When PdPtGe (I-4m2) is calculated with r²SCAN, the density of states N(E) averaged over approximately E_F ± 0.4 eV is 0.294 states/eV per atom.
When 2H-VSe2 is calculated with HSE06+D3(BJ), the magnetic moment per atom is 0.33 μB/atom.